Calculated properties

Ccce AuSn4(010) on R-3m PtTe(0001), fit 2 by r2SCAN+rVV10 -> work of separation 0.555 J/m², shortest distance across 3.12 Å, contact potential -0.298 eV
TiRu(110)/Ti2N(110) stack, lattice match 2 by r2SCAN+rVV10 -> work of separation 3.87 J/m², shortest distance across 2.51 Å, contact potential 1.36 eV
MoSe2(0001)/CaMg2Sb2(10-11) stack by r2SCAN+rVV10 -> work of separation 0.352 J/m², shortest distance across 2.81 Å, interface dipole 0.281 eV
Sr3SiO(010)/SrCaSn(100) stack by r2SCAN+rVV10 -> work of separation 1.14 J/m², shortest distance across 2.16 Å, interface dipole 0.138 eV
Cmc21 Sr2Nb2O7(010) on F-43m VFeSb(110) by r2SCAN+rVV10 -> work of separation 1.19 J/m², shortest distance across 1.87 Å, interface dipole -0.592 eV
P6/mmm YCo5(11-21) on P6/mmm HfB2(10-11) by r2SCAN+rVV10 -> work of separation 4.02 J/m², shortest distance across 2.02 Å, contact potential -0.171 eV
Pm-3m NbO(110) on I-42d AgInS2(101) by r2SCAN+rVV10 (remark: this method failed a lab check: work of separation) -> work of separation 1.85 J/m²
LaMg3(100)/ThTe(100) stack, lattice match 4 by r2SCAN+rVV10 -> work of separation 2.44 J/m², shortest distance across 3.37 Å, contact potential -0.492 eV
TiAlN2(001) [rock salt (100)]/Cu2O(110) stack by r2SCAN+rVV10 (remark: this method failed a lab check: work of separation) -> work of separation 2.88 J/m²
BaAgP(10-10)/Cu2HgSiTe4(001) stack by r2SCAN+rVV10 -> work of separation 0.817 J/m², shortest distance across 2.31 Å, interface dipole -0.594 eV
Ta(110)/SrGa4O7(001) stack by r2SCAN+rVV10 (remark: this method failed a lab check: work of separation) -> work of separation 2.66 J/m²
NdCuS2(001)/LaVO4(001) stack by r2SCAN+rVV10 -> work of separation 0.938 J/m², shortest distance across 2.43 Å, interface dipole 0.799 eV
P-3m1 SrMg2Bi2(0001) on P63/mmc MoTe2(0001) by r2SCAN+rVV10 -> work of separation 0.391 J/m², shortest distance across 3.12 Å, interface dipole -0.398 eV
hexagonal BN(0001)/ThS2(001) stack by r2SCAN+rVV10 -> work of separation 0.413 J/m², shortest distance across 3.15 Å, interface dipole -0.792 eV
CaWO4(001)/Cu3NbS4(100) stack by r2SCAN+rVV10 -> work of separation 0.579 J/m², shortest distance across 1.98 Å, interface dipole -1.69 eV
ScTaO4(110)/ZnTiO3(10-14) stack by r2SCAN+rVV10 -> work of separation 1.76 J/m², shortest distance across 1.98 Å, interface dipole 0.136 eV
P-3m1 MgI2(0001) on P-3m1 SrMg2N2(0001) by r2SCAN+rVV10 -> work of separation 0.239 J/m², shortest distance across 3.29 Å, interface dipole -0.337 eV
Ba3P4(010)/CaNb2O6(100) stack by r2SCAN+rVV10 -> work of separation 1.29 J/m², shortest distance across 2.52 Å
TiN(100)/TmN(100) stack by r2SCAN+rVV10 (remark: this method failed a lab check: work of separation) -> work of separation 0.954 J/m²
Hf3Al3C5(0001)/TiN(100) stack by r2SCAN+rVV10 -> work of separation 2.10 J/m², shortest distance across 1.94 Å, contact potential -0.0682 eV
Sc2O3(110)/K2SnCl6(110) stack, lattice match 2 by r2SCAN+rVV10 -> work of separation 0.304 J/m², shortest distance across 2.65 Å, interface dipole -0.0238 eV
RbTbS2(0001)/Sb2TeSe2(0001) stack by r2SCAN+rVV10 -> work of separation 0.247 J/m², shortest distance across 3.87 Å, interface dipole -1.77 eV
Mg(0001)/Ti2Se(010) stack by r2SCAN+rVV10 -> work of separation 1.53 J/m², shortest distance across 2.58 Å, contact potential 0.131 eV
Immm K2PtS2(011) on P4mm BaTiO3(100) by r2SCAN+rVV10 -> work of separation 0.551 J/m², shortest distance across 2.73 Å, interface dipole -1.36 eV
Pd4S(110)/PtGe(011) stack by r2SCAN+rVV10 -> work of separation 2.97 J/m², shortest distance across 2.44 Å, contact potential -0.207 eV
InSb(110)/BaSnO3(110) stack, lattice match 2 by r2SCAN+rVV10 -> work of separation 1.02 J/m², shortest distance across 1.98 Å, interface dipole -0.585 eV
ZrSiSe(001)/Ag(100) stack by r2SCAN+rVV10 -> work of separation 0.937 J/m², shortest distance across 2.64 Å, contact potential 0.610 eV
Pm-3m LaPd3(111) on P-3m1 CaO2H2(0001) by r2SCAN+rVV10 (remark: this method failed a lab check: work of separation) -> work of separation 0.818 J/m²
Bi2Te3(0001)/hexagonal MoS2(0001) stack by r2SCAN+rVV10 -> work of separation 0.279 J/m², shortest distance across 3.49 Å, interface dipole -0.142 eV
Pd13Te3(111)/Ru(0001) stack by r2SCAN+rVV10 -> work of separation 3.92 J/m², shortest distance across 2.64 Å, contact potential -0.421 eV
Ag(111)/Ag2BaSnSe4(001) stack by r2SCAN+rVV10 (remark: this method failed a lab check: work of separation) -> work of separation 0.788 J/m²
ZnWO4(010)/Ba2ZnAs2(010) stack, lattice match 2 by r2SCAN+rVV10 -> work of separation 1.12 J/m², shortest distance across 2.60 Å, interface dipole 1.80 eV